First-principles data

Calculations on the (010) surface of K2HgCl4 (C2/m) (4.2 Å film) with r²SCAN yield a surface energy of 0.13 J/m2. With PET-MAD-S 1.6 (machine-learned potential), we obtain for the (100) face of orthorhombic W$_2$Nb (No. 65) (9.5 Å thin film) a surface energy of 3.61 J/m2. Calculations on the (100) face of tetragonal Ag$_2$RhZr (No. 139) (5.7 Å thin film) with HSE06 (remark: doubtful: it includes the strain energy of another functional's geometry) yield a surface energy of 1.80 J/m2. Calculations on the (100) face of tetragonal Zn$_2$MgSSe$_2$ (No. 119) (6.0 Å thin film) with r2SCAN+SOC (remark: doubtful: it includes the strain energy of another functional's geometry) yield a surface energy of 0.52 J/m2. Calculations on the (110) face of cubic InCuCoNb (No. 216) (6.5 Å thin film) with r²SCAN yield a surface energy of 1.83 J/m2. Calculations on the (110) face of tetragonal CuRu$_2$NbTa$_2$ (No. 99) (6.4 Å thin film) with HSE06 (remark: doubtful: it includes the strain energy of another functional's geometry) yield a surface energy of 2.30 J/m2. Calculations on the (100) surface of MoCoNi2Si5 (I-4m2) (5.6 Å film) with PET-OMat-S (machine-learned potential) yield a surface energy of 1.63 J/m2. Calculations on the (010) surface of Nb3WMo2 (Cm) (8.0 Å film) with BEEF-vdW (remark: doubtful: it includes the strain energy of another functional's geometry) yield a surface energy of 3.21 J/m2. Calculations on the (001) face of monoclinic Sc$_3$Se$_2$S$_2$ (No. 12) (12.8 Å thin film) with r²SCAN yield a surface energy of 0.48 J/m2. With LDA, we obtain for the (110) surface of Hf2ZrC3 (I4/mmm) (4.6 Å film) (remark: doubtful: it includes the strain energy of another functional's geometry) a surface energy of 2.27 J/m2. Calculations on the (101) face of MoSi2-type PdTi$_2$ (No. 139) (14.7 Å thin film) with mBEEF (remark: doubtful: it includes the strain energy of another functional's geometry) yield a surface energy of 2.09 J/m2. With r²SCAN, we obtain for the (110) surface of IrCuO4 (I41md) (8.8 Å film) a surface energy of 1.46 J/m2.